Calculated properties

With a dielectric-dependent hybrid + SOC, we obtain for the junction between AgSbO3 and K0.5Na0.5NbO3, pseudomorphic on SrTiO3(001) (remark: this method failed a lab check: barrier for electrons) a band offset CBM(K0.5Na0.5NbO3) − CBM(AgSbO3) of 1.411 eV.
With a dielectric-dependent hybrid + SOC, we obtain for CaZrO3/AgNbO3 on KTaO3(001) (remark: this method failed a lab check: barrier for electrons) a band offset CBM(AgNbO3) − CBM(CaZrO3) of -2.680 eV.
Calculations on Zn0.5625Mg0.4375Te/Hg0.4375Zn0.5625S0.125Te0.875 on GaSb(001) with HSE06 + SOC yield a band offset CBM(Hg0.4375Zn0.5625S0.125Te0.875) − CBM(Zn0.5625Mg0.4375Te) of -1.202 eV, a band offset VBM(Zn0.5625Mg0.4375Te) − VBM(Hg0.4375Zn0.5625S0.125Te0.875) of -0.445 eV, a theoretical bandgap of Zn0.5625Mg0.4375Te of 2.347 eV and a theoretical bandgap of Hg0.4375Zn0.5625S0.125Te0.875 of 0.700 eV.
With HSE06 + SOC, we obtain for the junction between Cd0.25Mg0.75S and Si0.125Ge0.875, pseudomorphic on Ge(110) (remark: this method failed a lab check: barrier for electrons) a band offset CBM(Si0.125Ge0.875) − CBM(Cd0.25Mg0.75S) of -0.118 eV.
With HSE06 + SOC, we obtain for the junction between Si0.65625Ge0.3125Sn0.03125 and Si, pseudomorphic on Si0.75Ge0.25(001) a band offset CBM(Si) − CBM(Si0.65625Ge0.3125Sn0.03125) of -0.246 eV, a band offset VBM(Si0.65625Ge0.3125Sn0.03125) − VBM(Si) of 0.320 eV, a theoretical bandgap of Si0.65625Ge0.3125Sn0.03125 of 0.887 eV and a theoretical bandgap of Si of 0.961 eV.
Calculations on PbHf0.5Sn0.5O3/Sr0.5Pb0.5ZrO3 on PbHf0.5Sn0.5O3(001) with a dielectric-dependent hybrid + SOC (remark: this method failed a lab check: barrier for electrons) yield a band offset CBM(Sr0.5Pb0.5ZrO3) − CBM(PbHf0.5Sn0.5O3) of 0.915 eV.
Calculations on Al0.25Ga0.75P/Al0.75Ga0.25P on Al0.6875Ga0.3125P(001) with HSE06 + SOC yield a band offset CBM(Al0.75Ga0.25P) − CBM(Al0.25Ga0.75P) of -0.286 eV, a band offset VBM(Al0.25Ga0.75P) − VBM(Al0.75Ga0.25P) of 0.311 eV, a theoretical bandgap of Al0.25Ga0.75P of 2.217 eV and a theoretical bandgap of Al0.75Ga0.25P of 2.241 eV.
Calculations on the junction between β-In0.25Ga1.75O3 and β-AlIn0.5Ga0.5O3, pseudomorphic on β-AlIn0.5Ga0.5O3(010) with a dielectric-dependent hybrid + SOC yield a band offset CBM(β-AlIn0.5Ga0.5O3) − CBM(β-In0.25Ga1.75O3) of 0.293 eV, a theoretical bandgap of β-In0.25Ga1.75O3 of 4.784 eV and a theoretical bandgap of β-AlIn0.5Ga0.5O3 of 5.136 eV.
Calculations on the junction between Al0.9375Ga0.0625As and Si0.03125Ge0.96875, pseudomorphic on GaAs(110) with HSE06 + SOC (remark: this method failed a lab check: barrier for electrons) yield a band offset CBM(Si0.03125Ge0.96875) − CBM(Al0.9375Ga0.0625As) of -0.050 eV.
Calculations on the junction between In0.375Ga0.625As0.375P0.125Sb0.5 and In0.25Al0.5Ga0.25P0.6875Sb0.3125, pseudomorphic on InP(001) with HSE06 + SOC yield a band offset CBM(In0.25Al0.5Ga0.25P0.6875Sb0.3125) − CBM(In0.375Ga0.625As0.375P0.125Sb0.5) of 0.339 eV, a band offset VBM(In0.375Ga0.625As0.375P0.125Sb0.5) − VBM(In0.25Al0.5Ga0.25P0.6875Sb0.3125) of 0.581 eV, a theoretical bandgap of In0.375Ga0.625As0.375P0.125Sb0.5 of 0.563 eV and a theoretical bandgap of In0.25Al0.5Ga0.25P0.6875Sb0.3125 of 1.483 eV.
Calculations on the junction between KTaO3 and K0.5Ag0.5Ta0.75Nb0.25O3, pseudomorphic on La0.5Y0.5ScO3(001) with a dielectric-dependent hybrid + SOC (remark: this method failed a lab check: barrier for electrons) yield a band offset CBM(K0.5Ag0.5Ta0.75Nb0.25O3) − CBM(KTaO3) of -0.231 eV.
Calculations on the junction between In0.4375Al0.3125Ga0.25As and In0.375Al0.4375Ga0.1875As, pseudomorphic on InP(110) with HSE06 + SOC yield a band offset CBM(In0.375Al0.4375Ga0.1875As) − CBM(In0.4375Al0.3125Ga0.25As) of 0.131 eV, a band offset VBM(In0.4375Al0.3125Ga0.25As) − VBM(In0.375Al0.4375Ga0.1875As) of 0.037 eV, a theoretical bandgap of In0.4375Al0.3125Ga0.25As of 1.072 eV and a theoretical bandgap of In0.375Al0.4375Ga0.1875As of 1.240 eV.
With HSE06 + SOC, we obtain for the junction between Al0.8125Ga0.1875Sb and GaSb, pseudomorphic on GaSb(110) a band offset CBM(GaSb) − CBM(Al0.8125Ga0.1875Sb) of -0.426 eV, a band offset VBM(Al0.8125Ga0.1875Sb) − VBM(GaSb) of -0.340 eV, a theoretical bandgap of Al0.8125Ga0.1875Sb of 1.359 eV and a theoretical bandgap of GaSb of 0.593 eV.
Calculations on the junction between SrSnO3 and KTa0.25Nb0.75O3, pseudomorphic on KTaO3(001) with a dielectric-dependent hybrid + SOC (remark: this method failed a lab check: barrier for electrons) yield a band offset CBM(KTa0.25Nb0.75O3) − CBM(SrSnO3) of -0.889 eV.
With HSE06 + SOC, we obtain for the junction between In0.125Al0.875As and AlAs0.875Sb0.125, pseudomorphic on GaAs(001) a band offset CBM(AlAs0.875Sb0.125) − CBM(In0.125Al0.875As) of -0.086 eV, a band offset VBM(In0.125Al0.875As) − VBM(AlAs0.875Sb0.125) of -0.159 eV, a theoretical bandgap of In0.125Al0.875As of 1.869 eV and a theoretical bandgap of AlAs0.875Sb0.125 of 1.624 eV.
Calculations on the junction between In0.75Al0.25As and AlSb, pseudomorphic on GaSb(001) with HSE06 + SOC yield a band offset CBM(AlSb) − CBM(In0.75Al0.25As) of 1.087 eV, a band offset VBM(In0.75Al0.25As) − VBM(AlSb) of -0.262 eV, a theoretical bandgap of In0.75Al0.25As of 0.631 eV and a theoretical bandgap of AlSb of 1.456 eV.
With HSE06 + SOC, we obtain for InP/In0.875Al0.125As0.6875P0.3125 on InP(110) a band offset CBM(In0.875Al0.125As0.6875P0.3125) − CBM(InP) of -0.110 eV, a band offset VBM(InP) − VBM(In0.875Al0.125As0.6875P0.3125) of -0.362 eV, a theoretical bandgap of InP of 1.384 eV and a theoretical bandgap of In0.875Al0.125As0.6875P0.3125 of 0.912 eV.
Calculations on the junction between In0.1875Al0.8125N and Al0.9375Ga0.0625N, pseudomorphic on GaN(0001) with HSE06 + SOC yield a band offset CBM(Al0.9375Ga0.0625N) − CBM(In0.1875Al0.8125N) of 0.951 eV, a theoretical bandgap of In0.1875Al0.8125N of 3.668 eV and a theoretical bandgap of Al0.9375Ga0.0625N of 4.930 eV.
With HSE06 + SOC, we obtain for the junction between Hg0.125Zn0.6875Cd0.1875S and Ge, pseudomorphic on Ge(110) (remark: this method failed a lab check: barrier for electrons) a band offset CBM(Ge) − CBM(Hg0.125Zn0.6875Cd0.1875S) of 0.357 eV.
Calculations on the junction between Si and Si0.5625Ge0.40625Sn0.03125, pseudomorphic on Si(001) with HSE06 + SOC yield a band offset CBM(Si0.5625Ge0.40625Sn0.03125) − CBM(Si) of 0.130 eV, a band offset VBM(Si) − VBM(Si0.5625Ge0.40625Sn0.03125) of -0.534 eV, a theoretical bandgap of Si of 1.123 eV and a theoretical bandgap of Si0.5625Ge0.40625Sn0.03125 of 0.719 eV.
With a dielectric-dependent hybrid + SOC, we obtain for the junction between β-Al0.75Ga1.25O3 and β-AlIn0.25Ga0.75O3, pseudomorphic on β-Al0.75Ga1.25O3(010) a band offset CBM(β-AlIn0.25Ga0.75O3) − CBM(β-Al0.75Ga1.25O3) of -0.194 eV, a theoretical bandgap of β-Al0.75Ga1.25O3 of 5.973 eV and a theoretical bandgap of β-AlIn0.25Ga0.75O3 of 5.870 eV.
Calculations on the junction between β-Al0.75Ga1.25O3 and β-Al0.25In0.25Ga1.5O3, pseudomorphic on β-Ga2O3(010) with a dielectric-dependent hybrid + SOC yield a band offset CBM(β-Al0.25In0.25Ga1.5O3) − CBM(β-Al0.75Ga1.25O3) of -0.757 eV, a theoretical bandgap of β-Al0.75Ga1.25O3 of 5.781 eV and a theoretical bandgap of β-Al0.25In0.25Ga1.5O3 of 5.016 eV.
Calculations on the junction between Al0.125Ga0.875N and GaN, pseudomorphic on Mg0.0625Zn0.9375O(0001) with HSE06 + SOC yield a band offset CBM(GaN) − CBM(Al0.125Ga0.875N) of -0.123 eV, a theoretical bandgap of Al0.125Ga0.875N of 3.244 eV and a theoretical bandgap of GaN of 3.029 eV.
With HSE06 + SOC, we obtain for the junction between InAs and InAs0.8125P0.1875, pseudomorphic on GaSb(001) a band offset CBM(InAs0.8125P0.1875) − CBM(InAs) of 0.088 eV, a band offset VBM(InAs) − VBM(InAs0.8125P0.1875) of 0.043 eV, a theoretical bandgap of InAs of 0.263 eV and a theoretical bandgap of InAs0.8125P0.1875 of 0.393 eV.
Calculations on the junction between In0.875Al0.125P and In0.8125Ga0.1875As0.875P0.125, pseudomorphic on InP(001) with HSE06 + SOC yield a band offset CBM(In0.8125Ga0.1875As0.875P0.125) − CBM(In0.875Al0.125P) of -0.538 eV, a band offset VBM(In0.875Al0.125P) − VBM(In0.8125Ga0.1875As0.875P0.125) of -0.493 eV, a theoretical bandgap of In0.875Al0.125P of 1.573 eV and a theoretical bandgap of In0.8125Ga0.1875As0.875P0.125 of 0.542 eV.
Calculations on the junction between CdSe and Zn0.875Mg0.125Te, pseudomorphic on CdSe(001) with HSE06 + SOC yield a band offset CBM(Zn0.875Mg0.125Te) − CBM(CdSe) of 1.346 eV, a band offset VBM(CdSe) − VBM(Zn0.875Mg0.125Te) of -0.716 eV, a theoretical bandgap of CdSe of 1.387 eV and a theoretical bandgap of Zn0.875Mg0.125Te of 2.017 eV.
With a dielectric-dependent hybrid + SOC, we obtain for the junction between β-Ga2O3 and β-Al0.75Ga1.25O3, pseudomorphic on β-Al0.75Ga1.25O3(−201) a band offset CBM(β-Al0.75Ga1.25O3) − CBM(β-Ga2O3) of 0.597 eV, a theoretical bandgap of β-Ga2O3 of 5.210 eV and a theoretical bandgap of β-Al0.75Ga1.25O3 of 5.946 eV.
With a dielectric-dependent hybrid + SOC, we obtain for the junction between KTaO3 and Na0.5Ag0.5NbO3, pseudomorphic on SrTiO3(001) (remark: this method failed a lab check: barrier for electrons) a band offset CBM(Na0.5Ag0.5NbO3) − CBM(KTaO3) of -0.446 eV.
With a dielectric-dependent hybrid + SOC, we obtain for the junction between BaZrO3 and PbSnO3, pseudomorphic on BaSnO3(001) (remark: this method failed a lab check: barrier for electrons) a band offset CBM(PbSnO3) − CBM(BaZrO3) of -1.537 eV.
With a dielectric-dependent hybrid + SOC, we obtain for the junction between KTa0.5Nb0.5O3 and Sr0.5Ca0.5SnO3, pseudomorphic on SrTiO3(001) (remark: this method failed a lab check: barrier for electrons) a band offset CBM(Sr0.5Ca0.5SnO3) − CBM(KTa0.5Nb0.5O3) of 1.107 eV.
Calculations on the junction between Si0.84375Ge0.15625 and Si0.53125Ge0.46875, pseudomorphic on Si(001) with HSE06 + SOC yield a band offset CBM(Si0.53125Ge0.46875) − CBM(Si0.84375Ge0.15625) of 0.122 eV, a band offset VBM(Si0.84375Ge0.15625) − VBM(Si0.53125Ge0.46875) of -0.324 eV, a theoretical bandgap of Si0.84375Ge0.15625 of 1.001 eV and a theoretical bandgap of Si0.53125Ge0.46875 of 0.799 eV.
Calculations on the junction between AlAs and In0.5Ga0.5As, pseudomorphic on AlAs(001) with HSE06 + SOC yield a band offset CBM(In0.5Ga0.5As) − CBM(AlAs) of -0.483 eV, a band offset VBM(AlAs) − VBM(In0.5Ga0.5As) of -0.742 eV, a theoretical bandgap of AlAs of 1.992 eV and a theoretical bandgap of In0.5Ga0.5As of 0.767 eV.